{"compound": "GaN", "system": "sheet", "method": "DFT-PBE", "electron affinity [eV]": 3.13}